Computed values

compound	space group	system	method	remark	result
sapphire (aluminium oxide)	-	Se_O, net spin 1 μB at charge +3 and 0 μB at charge +2, in a metastable form at charge +3 and +2	r²SCAN	one charge is never the lowest (negative U); such values missed their lab check	lattice relaxation energy in charge state +3, starting from the relaxed structure of charge state +2 1.72 eV; lattice relaxation energy in charge state +2, starting from the relaxed structure of charge state +3 2.27 eV
diamond-cubic Ge	Fd-3m	vacancy of Ge next to interstitial F, net spin 0 μB at charge +1 and 1 μB at charge 0	DD-r²SCAN	such values missed their lab check	lattice relaxation energy in charge state +1, starting from the relaxed structure of charge state 0 0.11 eV; Huang–Rhys S of the final charge state +1 after a vertical transition at the geometry of charge state 0 11; effective vibrational energy ħΩ of the charge +1 state along the +1/0 configuration coordinate 10 meV; lattice relaxation energy in charge state 0, starting from the relaxed structure of charge state +1 0.13 eV; Huang–Rhys S of the final charge state 0 after a vertical transition at the geometry of charge state +1 13; effective vibrational energy ħΩ of the charge 0 state along the +1/0 configuration coordinate 10 meV
c-silicon	-	In_Si–Au_Si center, spin-polarized, total moment 1 μB at charge state +1 and 2 μB at charge state 0	r²SCAN	the spin is unsure; depends on the cell's size; such values missed their lab check	lattice relaxation energy in charge state +1, starting from the relaxed structure of charge state 0 0.02 eV; Huang–Rhys S of the final charge state +1 after a vertical transition at the geometry of charge state 0 1.5; effective vibrational energy ħΩ of the charge +1 state along the +1/0 configuration coordinate 15 meV; lattice relaxation energy in charge state 0, starting from the relaxed structure of charge state +1 0.03 eV; Huang–Rhys S of the final charge state 0 after a vertical transition at the geometry of charge state +1 1.8; effective vibrational energy ħΩ of the charge 0 state along the +1/0 configuration coordinate 17 meV
alpha-quartz silicon dioxide	P3₂21	Vac_O–B_Si center, total magnetization (μB): 0 for q = +1, 1 for q = 0, metastable minimum for q = 0	DD-r²SCAN	such values missed their lab check	lattice relaxation energy in charge state +1, starting from the relaxed structure of charge state 0 3.24 eV
beta-Ga2O3	C2/m	Tc on Ga's site, on the Ga site with 6 O neighbours at a mean 2.00 Å, net spin 3 μB at charge +1 and 2 μB at charge 0	DD-r²SCAN	such values missed their lab check	lattice relaxation energy in charge state +1, starting from the relaxed structure of charge state 0 0.90 eV; Huang–Rhys S of the final charge state +1 after a vertical transition at the geometry of charge state 0 15; effective vibrational energy ħΩ of the charge +1 state along the +1/0 configuration coordinate 54 meV; lattice relaxation energy in charge state 0, starting from the relaxed structure of charge state +1 0.90 eV; Huang–Rhys S of the final charge state 0 after a vertical transition at the geometry of charge state +1 15; effective vibrational energy ħΩ of the charge 0 state along the +1/0 configuration coordinate 53 meV
monoclinic hafnium dioxide	-	Os_Hf, spin-polarized, total moment 3 μB at charge state +1 and 2 μB at charge state 0	HISS	such values missed their lab check	lattice relaxation energy in charge state +1, starting from the relaxed structure of charge state 0 0.91 eV; Huang–Rhys S of the final charge state +1 after a vertical transition at the geometry of charge state 0 17; effective vibrational energy ħΩ of the charge +1 state along the +1/0 configuration coordinate 46 meV; lattice relaxation energy in charge state 0, starting from the relaxed structure of charge state +1 0.92 eV; Huang–Rhys S of the final charge state 0 after a vertical transition at the geometry of charge state +1 17; effective vibrational energy ħΩ of the charge 0 state along the +1/0 configuration coordinate 46 meV
beta-silicon nitride	-	Re_Si, spin-polarized, total moment 2 μB at charge state -5 and 1 μB at charge state -6	HSE06	an unsure charge correction; such values missed their lab check	lattice relaxation energy in charge state -5, starting from the relaxed structure of charge state -6 0.73 eV; Huang–Rhys S of the final charge state -5 after a vertical transition at the geometry of charge state -6 13; effective vibrational energy ħΩ of the charge -5 state along the -5/-6 configuration coordinate 45 meV; lattice relaxation energy in charge state -6, starting from the relaxed structure of charge state -5 0.79 eV; Huang–Rhys S of the final charge state -6 after a vertical transition at the geometry of charge state -5 14; effective vibrational energy ħΩ of the charge -6 state along the -5/-6 configuration coordinate 46 meV
4H-silicon carbide	-	Ptᵢ, spin-polarized, total moment 0 μB at charge state 0 and 1 μB at charge state -1	HISS	from an extrapolated curve; such values missed their lab check	lattice relaxation energy in charge state -1, starting from the relaxed structure of charge state 0 0.80 eV; Huang–Rhys S of the final charge state -1 after a vertical transition at the geometry of charge state 0 24